Calculated properties

r2SCAN+rVV10 gives the band of the rock of NH2 bonded to Hf and Si (one mode per cell) at the reacting site after the step N-H* + Hf(NEtMe)4 → N-Hf(NEtMe)3* + HNEtMe on (101)-oriented alpha-cristobalite SiO2 with 4.9 surface NH2 sites per nm² (simulation cell of 1.6 nm²) (remark: not checked against measurements; one of several forms of this termination; the product may have lower forms; less sure, as it couples to atoms that were held) an infrared intensity (per cell, field normal to the surface) of 2.2 km/mol.

rev-vdW-DF2 gives the band of the bend of SiH bonded to three Si (2 modes per cell) beside the reacting site before the step H2O(g) → OH* + H* (at the two atoms of one dimer (bare Si and bare Ge)) on otherwise H-covered Si(001)-2×1 (2.4 nm² cell) (remark: not checked against measurements) an infrared intensity (per cell, field normal to the surface) of 0.2 km/mol.